First-principles data

Q: What does PBE give for Ti3Rh (Pm-3n)?
A: The density is 6.46 g/cm³, the cohesive energy is 5.81 eV/atom and the states at Fermi level is 1.64 per eV per atom.

Q: What does r2SCAN give for NbOF3 (I4)?
A: The density is 3.92 g/cm³, the energy above competing phases is 27 meV/atom and the cohesive energy is 5.61 eV/atom.